Computed values

ωB97M-V//ωB97X-D3(BJ) run on gaseous V(SMe)4, name: tetrakis(methanethiolato)vanadium finished: V 3d character of the orbital vacated on vertical ionization = 88 %, r_rms (ionized orbital, vertical ionization) = 1.3 Å